DFT results

r²SCAN+rVV10 run on C16H20N2O8 (space group P-1) finished: formation energy = -0.37 eV/atom
r²SCAN+U run on NiLaBaO4 (space group I4mm) finished: formation energy = -2.60 eV/atom
r²SCAN run on ZnPd4Sc2Ca (space group R-3m) finished: formation energy = -0.74 eV/atom
r²SCAN+U+rVV10 run on KMgMnCl5 (space group C2/c) finished: formation energy = -1.96 eV/atom
r²SCAN+rVV10 run on HgLi4Cl6 (space group Cm) finished: formation energy = -1.74 eV/atom
r²SCAN run on AuPt2Sr2 (space group Immm) finished: formation energy = -0.88 eV/atom
r²SCAN+rVV10 run on K8I3BrCl4 (space group R-3m) finished: formation energy = -2.01 eV/atom
r²SCAN run on Cu2S2O7 (space group C2/c) finished: formation energy = -1.02 eV/atom
r²SCAN run on Sn3Rh6SrAs (space group P-6m2) finished: formation energy = -0.57 eV/atom
r²SCAN run on Cs4O12Br (space group Im-3) finished: formation energy = -0.72 eV/atom
r²SCAN run on Zn2PtZr (space group Cmcm) finished: formation energy = -0.64 eV/atom
r²SCAN run on Zn23Gd6 (space group Fm-3m) finished: formation energy = -0.33 eV/atom
r²SCAN run on Rh4ScCa2Sb3 (space group P-4m2) finished: formation energy = -0.87 eV/atom
r²SCAN+rVV10 run on AlAg2Cl6 (space group C2/c) finished: formation energy = -1.17 eV/atom
r²SCAN run on Mg5La2Ca (space group I4/mmm) finished: formation energy = -0.08 eV/atom
r²SCAN run on In4Ag7Mg (space group P-1) finished: formation energy = -0.02 eV/atom
r²SCAN run on CrSc3Na4Se8 (space group R-3m) finished: formation energy = -1.64 eV/atom
r²SCAN run on AlAg3Sc4 (space group R-3m) finished: formation energy = -0.32 eV/atom
r²SCAN run on Ba3CaP2N6 (space group P-3m1) finished: formation energy = -1.10 eV/atom
r²SCAN+U run on Sr3Cr2O6 (space group I4/mmm) finished: formation energy = -2.76 eV/atom
r²SCAN run on AuNb2Hf2 (space group I4/mmm) finished: formation energy = -0.27 eV/atom
r²SCAN+U+rVV10 run on WTlNaCl6 (space group P-31c) finished: formation energy = -1.29 eV/atom
r²SCAN+rVV10 run on Bi4Sn4Ba3 (space group Immm) finished: formation energy = -0.56 eV/atom
r²SCAN+rVV10 run on Tl2PaI4Br2 (space group C2/m) finished: formation energy = -1.11 eV/atom
r²SCAN+rVV10 run on C28H28O2P2 (space group P-1) finished: formation energy = -0.13 eV/atom
r²SCAN run on Hf3PSe3 (space group I4132) finished: formation energy = -1.49 eV/atom
r²SCAN run on CaPd3P2 (space group C2/m) finished: formation energy = -0.83 eV/atom
r²SCAN run on Ag2Ba4N (space group I4/mmm) finished: formation energy = -0.32 eV/atom
r²SCAN run on Fr2DyAgF6 (space group Fm-3m) finished: formation energy = -3.20 eV/atom
r²SCAN run on La2PtSn3 (space group Pmm2) finished: formation energy = -0.89 eV/atom
r²SCAN run on Ti2MnFe3 (space group R-3m) finished: formation energy = -0.20 eV/atom
r²SCAN run on PdNi2Ge4 (space group R-3m) finished: formation energy = -0.22 eV/atom